First-principles data

Compound, Symmetry, Method, Calculated smallest valence-to-conduction band separation at the same k-point [eV]
AgK5I4, I4/mmm, HSE06, 2.39